We ran SevenNet-0 (machine-learned potential) on Al<sub>4</sub>As<sub>3</sub>InSb<sub>2</sub> [I-4m2, no. 119] and found that its lowest zone-center optical phonon frequency (negative if imaginary) is 47.29 cm^-1.